Compound	Space group	Case	Theory	Remark	Result
Ta5NiGa3	P63/mcm	-	DFT-r2SCAN	the magnetic order is undecided	largest atomic magnetic moment 0.29 Bohr magnetons; volume magnetization μ_0M 0.00 T; magnitude of the spin polarization at the Fermi level 0.00 %; energy of the lowest non-ferromagnetic order relative to the ferromagnetic state -3 meV per magnetic atom
MnRuSn	Pnma	-	r²SCAN, with independent particles	-	film k at 193 nm 2.23; film n at 193 nm 1.80; film thickness required to reach an optical density of 3 at 193 nm 48 nm
InSe	Pnma	-	r²SCAN+rVV10	-	cell volume per atom 29 Å³ per atom
HgGa2SiAs4	I-4	-	DFT-r2SCAN	-	cell volume per atom 23 Å³ per atom
MgAs4	P41212	temperature: 900, bands: hse06, carriers: electrons, doping: 19	AMSET without the carriers' screening of phonons (r²SCAN's bands fitted to HSE06's, with spin-orbit coupling)	-	AMSET electron drift mobility at T = 900 K 16 cm2/V·s; electron drift mobility along the second-best axis at T = 900 K from AMSET 18 cm2/V·s; relative contribution of polar optical phonons to electron scattering in the pure crystal at 900 K 95 %; Fröhlich scattering rate for electrons in the pristine material at 900 K 83.0 per ps; electron mobility at n = 10¹⁹ cm⁻³ and 900 K (AMSET) 13 cm2/V·s; electrical conductivity at an electron concentration of 10¹⁹ cm⁻³ and 900 K (AMSET) 22 S/cm
K5Ge2Se5	P-1	-	r²SCAN+rVV10	-	cell volume per atom 31 Å³ per atom
Pd4Au3Pb	P4/mmm	-	DFT-r2SCAN	-	density ρ 15.03 g/cm3; energy above the lowest-energy combination of other phases 24 meV per atom; atomization energy per atom 3.85 eV per atom; density of states at the Fermi level 0.42 per eV per atom
LiMgAuAl2O5	P2_1/m	-	r²SCAN with independent particles and HSE06's gap, at long wavelengths	-	zero-frequency birefringence at the independent-particle level 0.263; static refractive index in the independent-particle approximation 2.17
Y3InTe6	C2/m	-	DFT-r2SCAN	-	density ρ 5.46 g/cm3; atomization energy per atom 4.13 eV per atom
Pb3LaTiNb3O14	P1	-	r²SCAN with independent particles and HSE06's gap, at 589 nm	-	optical birefringence at λ = 589 nm (provided ħω is below the direct bandgap) 0.132; real part of the refractive index at 589 nm (provided the direct gap exceeds the photon energy) 2.51
Pt3Ge2Te	Pnma	-	r²SCAN+rVV10	-	formation energy per atom -0.3 eV per atom
YIrH6	F-43m	-	Meep, on r²SCAN with the gap of HSE06	-	extinction ratio of the wire-grid polariser at a wavelength of 193 nm 11.7 dB; wire-grid polarizer transmittance at 193 nm 2 %